DFT results

compound  case  functional  remark  Cu 2p3/2 core-level binding energy relative to EF (calibrated against one experimental peak) [eV]  Cu 2p3/2 binding energy shift relative to the substrate peak [eV]  initial-state component of the Cu 2p3/2 binding energy shift with respect to the substrate line [eV]  final-state (screening) contribution to the Cu 2p3/2 binding energy shift from the substrate line [eV]
adsorbate-free Cu (111) facet  surface Cu atom (bonded to 9 Cu, and to Al of the adsorbate; level with the adsorbate-free surface's top heavy atom; Cu-Cu 2.48 to 2.53 Å, Cu-adsorbate Al 2.52 Å; one of 2 alike) beside the adsorbed product of the step AlMe3 → AlMe2* + Me*, coverage 1.14 per nm²  r²SCAN ΔSCF on r²SCAN+rVV10 geometries  its lab check passed, but had no case like this; the product may have lower forms  932.87  0.06  0.11  -0.05